At the hybrid DFT (HSE06) level, SrPd2GeP [I4mm, #107] shows a density of states within about 0.2 eV of the Fermi level of 0.325 states/eV per atom. At the sX-LDA level, B2 PdAl [Pm-3m] shows a density of states within about 0.2 eV of the Fermi level of 0.238 states/eV per atom and a mean Fermi velocity of 14.11 10⁵ m/s.